First-principles data

1. hydroxylated α-Al₂O₃(0001) surface (15.3 bridging OH nm⁻²), reaction O-H* + W(NtBu)2(NMe2)2 → O-W(NtBu)2(NMe2)* + HNMe2 (first ligand exchange), A = 1.37 nm² per surface cell: RPBE//r2SCAN+rVV10 (remark: r2SCAN+rVV10 missed its lab check on barriers; a lower path may exist; includes a rearrangement after desorption) overall energy barrier including desorption (largest rise from any state to a later one) 2.45 eV
2. wurtzite-type GaN with scandium substituted on 16.7% of the cation sites, (0001) film, biaxial strain ε = +3%, one quasi-random cation arrangement in a Ga₄₀Sc₈N₄₈ cell: PBEsol (remark: not checked against measurements) longitudinal sound velocity v33^D 6.99 km s⁻¹